DFT results

r2SCAN run on CdHg5S4Te2 [P3m1] finished: calculated density = 7.176 g/cc, average distance from each atom to its closest neighbor = 2.625 Å, a-axis lattice constant = 4.338 Å, lattice parameter c = 21.28 Å, average nearest-neighbor distance at the 4-coordinate Hg site = 2.679 Å